Calculated properties

| crystal | space group | system | theory | remark | result |
|---|---|---|---|---|---|
| wurtzite Ga₀.₇₅Sc₀.₂₅N containing 2.08 at.% gadolinium relative to total cations | - | stress-free, one quasi-random Ga35Sc12GdN48 cell | r2SCAN+rVV10 | - | mean Bader charge of Ga 1.65 e; mean Bader charge of Sc 1.89 e; mean Bader charge of Gd 1.87 e; mean Bader charge of N -1.71 e |
| Cu2Cd Laves phase | P63/mmc | averaged over orientations, single crystal with fully diffuse surfaces | r2SCAN with spin–orbit coupling + a Boltzmann size-effect model | not checked against measurements; its bulk resistivity comes from a calculation that missed its lab check | thin-film resistivity at 295 K (5 nm thick) 16.2 μΩ cm; thin-film resistivity at 295 K (10 nm thick) 11.9 μΩ cm; thin-film resistivity at 295 K (20 nm thick) 9.44 μΩ cm; thin-film resistivity at 295 K (50 nm thick) 7.94 μΩ cm |
| tetragonal SrNb₄O₆ | No. 123 | r2SCAN structure | r2SCAN + Boltzmann transport with a constant mean free path | not checked against measurements | transverse orbital magnetoresistance Δρ/ρ (averaged over three axes, with field times mean free path at 100 T nm) 2.1 %; transverse orbital magnetoresistance Δρ/ρ (averaged over three axes, with field times mean free path at 1000 T nm) 93 %; longitudinal orbital magnetoresistance Δρ/ρ (averaged over three axes, with field times mean free path at 100 T nm) 1.4 %; longitudinal orbital magnetoresistance Δρ/ρ (averaged over three axes, with field times mean free path at 1000 T nm) 20 % |
| Si(100)-(2×1), with one OH and one H on each dimer, and every OH on the same side of the row | - | reaction Mo(CO)6 → Mo(CO)5* + CO, 1.18 nm² cell | r2SCAN+rVV10 | not checked against measurements | reaction energy (from the separated reactants to the adsorbed products) 0.41 eV; reaction energy (from the separated reactants to the separated products) 0.59 eV; desorption energy of the gaseous product 0.18 eV |
| bond cleavage in H₂O* yielding OH* + H* on ε-TaN(101̄1) terminated by N atoms | - | - | RPBE//rev-vdW-DF2 | - | activation barrier from the adsorbed reactant 0.27 eV; energy of the transition state relative to the gas-phase reactant -0.54 eV |
| bare CoSi2(111), ending in a Si-Co-Si trilayer | - | surface Co atom (bonded to 7 Si, and to Hf of the adsorbate; 0.6 Å below the adsorbate-free surface's top heavy atom; one of 3 alike) beside reacted HfCl4 (split into Cl3Hf (on Co and Si) and Cl (on Co and Si)), coverage 0.91 per nm² | RPBE ΔSCF on r2SCAN+rVV10 geometries | its lab check passed, but had no case like this; its calibration, in a metal, may not carry over; other products may be lower | core-level Co 2p3/2 binding energy (from the Fermi level, calibrated to one measured line) 778.49 eV |
| o-Hf₀.₅Zr₀.₅O₂(100) on a-SiO₂ | - | O atom (bonded to 1 Zr at 1.94 Å and 1 Hf at 1.94 Å with an angle of 117°; 0.4 Å into the orthorhombic Hf0.5Zr0.5O2 from the interface) in a stack | HSE06 | one small model of the interface; the alloy is an ordered stand-in | intrinsic-atomic-orbital (IAO) charge of O (ground state) -0.70 e |
| the gas-phase ligand exchange TaI5 + Si2H6 → TaHI4 + SiH3SiH2I | - | - | CCSD(T)//ωB97X-D3(BJ) | not checked against measurements | reaction enthalpy at 298 K 23.0 kJ/mol |
| gaseous BBrI2 | - | name: bromodiiodoborane | ωB97M-V without VV10//ωB97X-D3(BJ) | - | dipole moment 0.09 D |
| AbA BcB-stacked Janus bilayer MoSSe (Se-Mo-S/S-Mo-Se) | - | sites lettered from the bottom, anions in capitals, doped by two symmetric gates, carriers at 300 K, atoms held fixed | LDA | not checked against measurements; rough if the carriers fill a light pocket | Fermi level minus the valence band maximum with 3×10¹³ holes per cm² -93 meV; Fermi level minus the valence band maximum with 1×10¹³ holes per cm² -21 meV; Fermi level minus the valence band maximum with 0.3×10¹³ holes per cm² 22 meV; Fermi level minus the conduction band minimum with 0.3×10¹³ electrons per cm² -73 meV; Fermi level minus the conduction band minimum with 1×10¹³ electrons per cm² -40 meV; Fermi level minus the conduction band minimum with 3×10¹³ electrons per cm² -6 meV |
| Si + Cu system (two neutral atoms in free space) | - | lowest electronic state found, relative to the separate atoms | scalar-relativistic CCSD(T) | not checked against measurements | interaction energy (0.5 Å apart) 790.3 eV; interaction energy (0.6 Å apart) 459.0 eV; interaction energy (0.7 Å apart) 269.6 eV; interaction energy (0.8 Å apart) 154.0 eV; interaction energy (0.9 Å apart) 89.88 eV; interaction energy (1 Å apart) 54.12 eV |
| bilayer of α-In2Se3-type In2S3 (fourfold side down) on α-In2Se3-type In2S3 (fourfold side up) sliding from AcBbA BcCaB to AcBbA CaAbC stacking | - | sites lettered from the bottom, anions in capitals | r2SCAN+rVV10 | not checked against measurements; a layer's own planes slip at some shifts, so it may keep its form only by symmetry | lattice constant (fixed at the lone layer's) 3.868 Å; change in the electrostatic potential step (vacuum above minus below) -39.1 mV; switchable 2D polarization (half the magnitude of the change in the vertical dipole per area) 0.173 pC/m; interlayer binding energy 15.44 meV/Å²; peak interlayer shear stress 347 MPa |
| amorphous phase of In-Ga-Zn-O with 3:2:1 cation stoichiometry | - | In atom (neighbours O at 2.11, 2.14, 2.15, 2.16 and 2.18 Å; nearest metal Zn at 3.08 Å; 2.1 Å from the defect) at an O vacancy (charge +1; the missing O was bonded to 2 In and 1 Ga; nearest metals In at 1.8 Å, In at 2.1 Å, Ga at 2.3 Å, In at 3.0 Å and Ga at 3.4 Å) | HSE06 on r2SCAN geometries | not checked against measurements; a learned potential made the glass; it may ionize in a larger cell; this method's Ga and In couplings were 30 to 70% too small in two measured radicals; the isotropic part lacks core polarization; this form is never the stable one in HSE06 | isotropic ¹¹⁵In hyperfine coupling 245 MHz; principal ¹¹⁵In hyperfine value (smallest in size) 228 MHz; principal ¹¹⁵In hyperfine value (middle in size) 231 MHz; principal ¹¹⁵In hyperfine value (largest in size) 276 MHz |
| gaseous Mo(NtBu)Br⁻ | - | triplet, anion of: bromo(tert-butylimido)molybdenum | ωB97X-D3(BJ) | - | Mo-N distance 1.728 Å; Mo-Br distance 2.539 Å; Br-Mo-N angle 175 degrees |
| amorphous SiO₂ surface with an OH density of 4.1 nm⁻² | - | reaction O-H* + Ru(acac)2(CO)2 → O-Ru(acac)(CO)2* + Hacac (Ru(acac)2(CO)2 = bis(acetylacetonato)dicarbonylruthenium) at a full inhibitor layer of (dimethylamino)trimethylsilane (bound by SiMe3(NMe2) + H* → SiC3H9* + C2H7N; 2.8 per nm²), less one molecule per cell,, 1.45 nm² cell, gas at 10 Pa | transition-state theory on r2SCAN+rVV10 | not checked against measurements; crowded by its periodic images; from a constrained structure, not a true saddle; one patch of a glass that a learned potential made; the slab has a lower form; the top may be a constrained point on the way into the layer; with estimated vibrations | Arrhenius activation energy of the reaction from the adsorbed state (250 °C) 1.46 eV; log10 of the prefactor of the reaction from the adsorbed state in s⁻¹ (250 °C) 11.0; log10 of the rate constant of the reaction from the adsorbed state in s⁻¹ (250 °C) -3.1 |
| hexagonal V₂AlC | No. 194 | H interstitial defect (Hᵢ), under 1 bar of H2, if no compound forms | PBEsol on rescaled r2SCAN geometries | not checked against measurements | log10 of the solubility in H atoms per host atom (100 °C) -4.7; log10 of the solubility in H atoms per host atom (400 °C) -4.3; log10 of the solubility in H atoms per host atom (800 °C) -4.0 |
| wet-etch step in which aqueous H₂PO₄⁻ breaks the Hf-O bond of the HfO₂ cluster model Hf(OH)₃-OHf(OH)₃ | - | 3 further explicit waters, etchant at 1 mol/L, a path on which the metal first binds the new group | ωB97M-V/C-PCM//B3LYP-D4 | this method missed its lab check; includes the metal's uptake of water; the metal may hold too few waters; forms with a further bridge, which can be much lower, were left out | Gibbs energy of the product complex relative to the separated reactants (25 °C) -80.0 kJ/mol |
| initially clean amorphous InGaZnO₄ with 12.0 O atoms per nm² replaced by S | - | 1.16 nm² cell | r2SCAN+rVV10 | a rebuilt layer, which a real surface needn't reach; one patch of a glass that a learned potential made; the slab may be too thin | mean Bader charge before the modification (surface Zn bonded to 3 S of the added atoms) 1.30 e; mean Bader charge after the modification (surface Zn bonded to 3 S of the added atoms) 1.07 e; mean length of the intact back bonds to O before the modification (surface Zn bonded to 3 S of the added atoms) 1.974 Å; mean length of the intact back bonds to O after the modification (surface Zn bonded to 3 S of the added atoms) 1.985 Å |
| the reaction SiHF3* → SiHF2* + F* on Ru(0001) | - | - | optB88-vdW//rev-vdW-DF2 | the same calculation in rev-vdW-DF2 missed its lab check; the path may rise further; it probably has a faster way to split; only an estimate, as no saddle converged | activation barrier from the adsorbed reactant 0.77 eV; energy of the transition state relative to the gas-phase reactant 0.48 eV |
| gaseous RhI2 | - | name: rhodium diiodide | ωB97X-D3(BJ) | a ground state's spin is unsure | zero-point energy 0.032 eV |
| the reaction cyclo[C(CH3)CH2CH2CHCH]* → MeCpH* + H* on Ir(111) | - | MeCpH: 1-methylcyclopentadiene | r2SCAN+rVV10//rev-vdW-DF2 | not checked against measurements | reaction energy (each species adsorbed separately) -0.63 eV |
| single Pd atom on freestanding graphene containing a C monovacancy at 4% biaxial tension | - | - | r2SCAN+rVV10 | not checked against measurements; the saddle is unconfirmed; leaving the opening costs more | barrier to pass through the sheet from where it lands 1.73 eV |
| Al8Mo3 | C2/m | stoichiometric crystal, cell with β = 101° | RPBE + transition-state theory with r2SCAN vibrations | the same calculation in r2SCAN missed its lab check on diffusion in compounds; a lower path may exist | Arrhenius activation energy at 300 °C of the net-transport (not tracer) diffusivity of whole formula units (along b) 4.08 eV; log10 of the net-transport (not tracer) diffusivity of whole formula units in cm²/s at 100 °C (along b) -55.8; log10 of the net-transport (not tracer) diffusivity of whole formula units in cm²/s at 300 °C (along b) -36.6; log10 of the net-transport (not tracer) diffusivity of whole formula units in cm²/s at 400 °C (along b) -31.3 |
| gas-phase reaction ZnMe(acac) → ZnMe + acac | - | acac: acetylacetonato | a collision-limit estimate on CCSD(T)//PBE0-D3(BJ) | not checked against measurements | log10 of an upper bound on the high-pressure rate constant in s⁻¹ (200 °C) -27.6; log10 of an upper bound on the high-pressure rate constant in s⁻¹ (300 °C) -19.4; log10 of an upper bound on the high-pressure rate constant in s⁻¹ (400 °C) -13.7 |